First-principles data

- Y2Se2S [Cmcm], at 300 K: r²SCAN frequency at which the normalised accumulated lattice thermal conductivity for 100 nm crystallites reaches 50% 92 1/cm, frequency at which the normalised accumulated lattice thermal conductivity for 100 nm crystallites reaches 90% 223 1/cm
- NiP2S6 [C2], at 300 kelvin: r²SCAN+rVV10 frequency at which the normalised accumulated lattice thermal conductivity for 100 nm crystallites reaches 50% 68 1/cm, frequency at which the normalised accumulated lattice thermal conductivity for 100 nm crystallites reaches 90% 131 1/cm
- kappa-Zr9Mo4O3, at 600 kelvin: r²SCAN frequency at which the normalised accumulated lattice thermal conductivity for 100 nm crystallites reaches 50% 80 1/cm, frequency at which the normalised accumulated lattice thermal conductivity for 100 nm crystallites reaches 90% 149 1/cm
- MnPS4 [C2/m], at 600 kelvin: r²SCAN+rVV10 frequency at which the normalised accumulated lattice thermal conductivity for 100 nm crystallites reaches 50% 108 1/cm, frequency at which the normalised accumulated lattice thermal conductivity for 100 nm crystallites reaches 90% 239 1/cm
- GdBi2O4I [P4/mmm], at 600 kelvin: r²SCAN frequency at which the normalised accumulated lattice thermal conductivity for 100 nm crystallites reaches 50% 69 1/cm, frequency at which the normalised accumulated lattice thermal conductivity for 100 nm crystallites reaches 90% 308 1/cm
- copper(II) hexafluorotitanate [P-1], at 300 kelvin: r²SCAN frequency at which the normalised accumulated lattice thermal conductivity for 100 nm crystallites reaches 50% 73 1/cm, frequency at which the normalised accumulated lattice thermal conductivity for 100 nm crystallites reaches 90% 383 1/cm
- Sr2ZnSbP [P21/m], at 300 kelvin: r²SCAN+rVV10 frequency at which the normalised accumulated lattice thermal conductivity for 100 nm crystallites reaches 50% 55 1/cm, frequency at which the normalised accumulated lattice thermal conductivity for 100 nm crystallites reaches 90% 114 1/cm
- MgAu2F8 [P21/c], at 300 kelvin: r²SCAN frequency at which the normalised accumulated lattice thermal conductivity for 100 nm crystallites reaches 50% 42 1/cm, frequency at which the normalised accumulated lattice thermal conductivity for 100 nm crystallites reaches 90% 195 1/cm